DFT results

compound  symmetry  system  method  remark  result
Ca2RuZn3  R-3m  neutral antisite Ca on the Ru sublattice (CaRu), supercell size: 24 atoms  r2SCAN+D3(BJ)-ATM  -  density of electronic states g(E) within roughly 0.4 eV on either side of the Fermi level 0.524 states/eV per atom
magnesium tin nitride (MgSnN2)  Pna21  (100) slab, d_slab = 11.8 Å  DFT-LDA  -  VBM depth below vacuum 4.75 eV
CoAg3Zn4(110) slab  P4/mmm  d_slab = 6.0 Å  GGA-PBEsol  doubtful  density of electronic states g(E) within roughly 0.2 eV on either side of the Fermi level 0.558 states/eV per atom
Gd3YSc4O12  Pm  -  r²SCAN  -  magnetization M 1.05 μB/atom
SrAuBi(11-20) slab  P-6m2  d_slab = 7.2 Å  HSE  -  calculated band gap 0.00 eV
InGa6As7  Cm  neutral Ga vacancy (site 5 of 6), 42-atom cell  PBEsol+D3(BJ)  doubtful: the moment doesn't fit the electron count, so bands are partly filled on this k-mesh  calculated HOMO-LUMO energy gap ΔE_HL 0.000 eV
ZrV2Ga4  I4/mmm  Hf-for-Zr substitution (Hf(Zr)), sublattice concentration 1/4  r²SCAN  -  substitution energy E_sub 0.39 eV
In2BNP2  P3m1  Si-for-B substitution (SiB), sublattice concentration 1/4  optB88-vdW  -  density of electronic states g(E) within roughly 0.4 eV on either side of the Fermi level 0.164 states/eV per atom
Cd2SnSiAs4(100) slab  I-4  d_slab = 9.0 Å  GGA-PBEsol  -  electron affinity (EA) 4.24 eV
La3PdAl3Si2  P31m  neutral antisite Si on the Al sublattice (SiAl), supercell size: 27 atoms  HISS  -  density of electronic states g(E) within roughly 0.4 eV on either side of the Fermi level 0.323 states/eV per atom
titanium trisulfide (TiS3)  P21/m  -  rev-vdW-DF2  -  E_f -1.18 eV atom⁻¹
MnV5B8  C2  -  r²SCAN  -  magnetization M 0.18 μB/atom
In4Ga2SbP5  C2/m  -  PET-OMat-S (machine-learned potential)  -  E_f 0.04 eV atom⁻¹
Ni2AgTe3  P-3m1  -  r²SCAN  -  cell length a 7.627 Å; c-axis length 5.271 Å
Ti5Ru4Rh  P4/mmm  -  r2SCAN+SOC  doubtful: it includes the strain energy of another functional's geometry  E_f -0.84 eV atom⁻¹
In5GaP3Sb3  P3m1  Bi-for-Sb substitution (BiSb) (site 1 of 3), sublattice concentration 1/9  r2SCAN+D4  -  calculated HOMO-LUMO energy gap ΔE_HL 0.000 eV